First-principles data

Within r²SCAN-D4//ωB97X-D3(BJ), ion-pair production in the gas phase (e + RuCl2(CO)3 → CO⁺ + RuCl2(CO)2⁻ + e) (remark: not checked against measurements) is found to have a thermodynamic energy threshold E$_{thr}$ at 0 K of 12.14 eV.

Within PBEsol on r²SCAN geometries, the model's only W atom bonded to eight W, one Al and one O in the electrode in a stack of amorphous Al$_2$O$_3$ film with W(110) top and bottom electrodes and 6.2 × 10¹⁴ cm⁻² of extra oxygen (remark: atoms' shifts narrowly missed their lab check; one small model of the interface; the stack has a lower, rebuilt form) is found to have a frozen-orbital (initial-state) W 4f binding-energy shift w.r.t. the average in the interior of the electrode of -0.09 eV.

the gas-phase dissociative electron attachment e⁻ + SiMe3Br → SiMe3⁻ + Br was studied in r²SCAN-D4//ωB97X-D3(BJ) (remark: not checked against measurements), where its thermodynamic energy threshold E$_{thr}$ at 0 K equals 3.57 eV.

Within r2SCAN, Al substituting for Ti at the coincidence interface of C54 TiSi2(001) with Ru(0001) (one impurity atom per 0.79 nm², supercell of 1:3 surface unit cells, 29.9° in-plane rotation, 2% and 1.4% strain applied to ruthenium, indexed with a < b < c) (remark: not checked against measurements; an idealized interface, with no sites tried inside the Ru) is found to have a segregation energy at the most stable site, relative to a substitutional site in bulk TiSi$_2$ (negative = favorable segregation) of -1.84 eV.

the bcc Mo(110) / Si-terminated fluorite CoSi2(111) junction (listed from the bottom up, matched at 15:8 surface cells, strained by up to 2.4%, each crystal's close-packed rows turned from the last one's by 5°) was studied in r2SCAN (remark: this method missed its lab check; an idealized interface; a layer is distorted or partly rebuilt), where its W$_{ad}$ of the Mo/CoSi$_2$ interface with Mo below equals 3.63 J m-2.

Within PBEsol ΔSCF on r²SCAN+rVV10 geometries, a Cl atom (in Cl3OW; bonded to W, and to Ni of the surface; one of 2 alike) of reacted WOCl4 (split into Cl3OW (on Ni and Si) and Cl (on Si)) on bare NiSi(010), in the setting Pnma, whose b is the shortest axis (coverage 0.89 per nm²) (remark: its lab check passed, but had no case like this; the thin slab distorts; the surface is metastable, as it has a lower form; other products may be lower) is found to have a BE(Cl 2p3/2) relative to the Fermi edge with single-line experimental calibration of 198.51 eV.

Within HSE06 (relaxed in HSE06) + transition-state theory with r²SCAN prefactors, oxygen vacancy (V_O) in amorphous indium gallium zinc oxide with In:Ga:Zn = 4:2:3 (N = 168 atoms, sample 1) (remark: a learned potential made the glass; not checked against measurements) is found to have an activation energy E$_a$ for diffusion of the defect with charge +2 between 100 and 400 °C of 1.55 eV and a log10 of the diffusion prefactor in cm²/s (charge +2, 100 to 400 °C) of -0.5.

the aqueous equilibrium [Si(C6H4O2)(OH)3]⁻ ⇌ [SiO(C6H4O2)(OH)2]²⁻ + H⁺ (ligand, in any protonation state: catecholate) was studied in r²SCAN-D4/SMD//B3LYP-D4 with 12 explicit outer waters (remark: the same calculation in ωB97M-V/SMD missed its lab check; the method's mean absolute error on like measurements is 2.6 log units), where its pKa value at 25 °C equals 9.2.

an isolated neutral Sc–Bi atom pair (lowest electronic state found, classical scattering, repulsive part of the potential, vs. center-of-mass energy) was studied in scalar-relativistic MP2 (remark: not checked against measurements), where its momentum-transfer cross section at 100 eV equals 5.16 Å², its momentum-transfer cross section at 300 eV equals 3.11 Å², its momentum-transfer cross section at 1000 eV equals 1.65 Å² and its momentum-transfer cross section at 3000 eV equals 0.864 Å².

Within PBEsol, polar orthorhombic (Pca21) Hf$_{0.5}$Zr$_{0.5}$O$_2$ with Lu on 18.8% of the cation sites and compensating vacancies on 4.69% of the O sites (unstressed, disorder represented by a single Hf$_{13}$Zr$_{13}$Lu$_6$O$_{61}$ quasirandom cell) (remark: not checked against measurements; the polar phase is strongly distorted) is found to have a K$_{VRH}$ of 205 GPa and a Hill shear modulus, G$_H$ of 85 GPa.

Within ωB97M-V//ωB97X-D3(BJ), the gas-phase dissociation nBuNH2⁺ → nBu⁺ (rearranged) + NH2 (parent molecule: butylamine) (remark: not checked against measurements) is found to have a dissociation energy at 0 K of 2.01 eV.

Within LDA + Landauer transport, the (31-41) twin boundary in hcp Ti (remark: the same calculation in r2SCAN missed its lab check; may depend on the cell's size; its magnetic state is unsure) is found to have a RA_↑ of 5.23 fΩ m² and a spin-down specific resistance of 5.23 fΩ m².

Within PBEsol ΔSCF on r²SCAN+rVV10 geometries, a Cl atom (in Cl3Hf; bonded to Hf, and to Ga of the surface; one of 2 alike) of the adsorbed product of the step HfCl4 → HfCl3* + Cl* on GaN(10$\bar{1}$0) (clean surface) (surface concentration Γ = 1.01 nm⁻²) (remark: not checked against measurements; the product may have lower forms) is found to have a Cl 2p3/2 XPS chemical shift referenced to the Cl atom bonded to Hf in the free HfCl$_4$ molecule of -1.82 eV.

An unsupported 0.95-nm-thick nanosheet with (11$\bar{2}$0) faces, made of Ru (P6$_3$/mmc) (7 atomic layers thick, [0001] transport direction, T = 300 K) was studied in PBEsol on rescaled r²SCAN geometries (remark: not checked against measurements; functionals differ widely on its moments), where its ballistic Landauer conductance per width equals 15.5 G₀/nm, its ballistic conductance per unit cross-sectional area equals 1.27 ×10¹⁵ S/m², its ballistic conductance per area normalized to the bulk value equals 0.752, its electrical conductivity normalized to the bulk value for the same constant relaxation time equals 0.364 and its percentage of ballistic conductance carried by majority-spin electrons equals 50 %.

Tetrakis(ethylmethylamido)hafnium adsorbed on a full inhibitor layer of pyridine (bound by pyridine → C5H4N* + ½ H2; 4.7 per nm²), less one molecule per cell, on pristine Cu(111) (cell footprint 1.48 nm²) was studied in optB88-vdW//r²SCAN+rVV10 (remark: not checked against measurements), where its E$_{ads}$ of the molecule (negative = bound) equals -1.31 eV.

gaseous InCl3(PMe3)⁺ (doublet, in loosely held pieces, cation of: trichloro(trimethylphosphine)indium) was studied in ωB97X-D3(BJ), where its shortest In–Cl distance equals 2.249 angstrom and its internuclear separation R(In–P) equals 4.052 angstrom.